Formula & Functional & Remark & ΔE_diss(0 K) [eV] \\
\hline
gas-phase dissociation HfCp2Cl2⁻ → HfCpCl2⁻ + Cp & ωB97M-V//ωB97X-D3(BJ) & not checked against measurements; a ground state's spin is unsure & 3.88 \\
ReH₃⁻(g) → ReH₂⁻(g) + H(g) & ωB97M-V//ωB97X-D3(BJ) & not checked against measurements; the ion may have a lower form & 2.54 \\